First-principles data

At the PET-MAD-S 1.6 (machine-learned potential) level, a neutral Ga-on-S antisite (5-fold site) in Ag3GaBi3S8 (R-3m) (30-atom cell, from the pure elements) shows a ΔEf of 0.4 eV. At the r²SCAN+SOC level, the (100) surface plane of C2TaZr (#129) (d_slab = 8.0 Å) (remark: doubtful: it includes the strain energy of another functional's geometry) shows a surface energy σ of 3.3 J/m2. At the rev-vdW-DF2 level, C2Fe4GeSc2Si (#38) (remark: doubtful: it includes the strain energy of another functional's geometry) shows a formation energy of -0.5 eV/atom. At the HSE level, the (100) surface of Ni4ZnO5 (C2/m) (4.3 Å film) (remark: not the ground state; doubtful) shows an electron affinity of 6.2 eV. According to GGA-PBEsol, the Ca(Ba)^{0} defect in BaCa2PtSr (#123) (supercell of 30 atoms) has a density of states within about 0.4 eV of the Fermi energy of 0.780 states/eV per atom. According to rev-vdW-DF2, Cu2InPt3 (#65) has a density of states within about 0.4 eV of the Fermi energy of 0.411 states/eV per atom. At the GGA-PBEsol level, the Au(Mg) defect in GeMg2N4Sn (#31) (1 out of 8) shows a net spin magnetization integrated over the cell of 1 μ_B and a maximum spin magnetic moment on a single atom of 0.240 μ_B. According to r²SCAN, the (100) surface plane of N4TiZr3 (#139) (d_slab = 9.0 Å) has a density of states within about 0.2 eV of the Fermi energy of 0.428 states/eV per atom. According to HSE, Cs4Cl3Br (Cmmm) has a calculated maximum gap around the Fermi energy of 5.741 eV and a calculated highest occupied to lowest unoccupied eigenvalue gap of 5.741 eV. At the GGA-PBEsol level, In6NiRh5 (#10) shows a min. optical phonon freq. at Γ (imag. as negative) of 55.69 cm^-1. According to optPBE-vdW, the (110) surface plane of Pd8SbZn2 (#12) (d_slab = 7.7 Å) (remark: doubtful: it includes the strain energy of another functional's geometry) has a surface energy σ of 1.5 J/m2. At the DFT-LDA level, the Zn(Au) defect in Au2Cs3I (#123) (25% Zn substitution) (remark: doubtful) shows a net spin magnetization integrated over the cell of 0.088 μ_B and a maximum spin magnetic moment on a single atom of 0.021 μ_B.